With r2SCAN+U+rVV10, we obtain for TlFe(CO3)(SeO3) in R3, rhombohedral a highest magnetic moment on any atom of 3.98 μ_B, a Js of 0.00 T and an energy of the lowest non-ferromagnetic order relative to the ferromagnetic state of -21 meV per magnetic atom.